compound	system	theory	remark	spin-up minus spin-down s-electron count in the atomic PAW sphere [electrons]	α minus β p-electron population in the atom's PAW sphere [electrons]	d contribution to the atomic spin moment inside the PAW sphere [electrons]
amorphous InGaZnO4 of low density (4.75 g/cm³)	Ga atom (neighbours O at 1.82, 1.84, 1.97 and 2.02 Å; H at 1.95 Å; nearest metal Zn at 2.89 Å; 1.95 Å from the defect) at interstitial H (charge 0; as H on metal; nearest metals Zn at 1.7 Å, Ga at 2.0 Å, Zn at 3.3 Å, Zn at 3.7 Å and In at 3.7 Å)	LAK on r2SCAN geometries	a learned potential made the glass; the structure isn't a minimum in HSE06; this form is never the stable one in HSE06	-0.006	-0.002	0.012